First-principles data

compound & symmetry & system & method & HSE06 refractive index at 589 nm & birefringence at 589 nm from the HSE06 band structure \\
\hline
LuBi$_{2}$O$_{4}$Br & P4/mmm & wavelength: 589 & hybrid DFT (HSE06) & 2.32 & 0.075 \\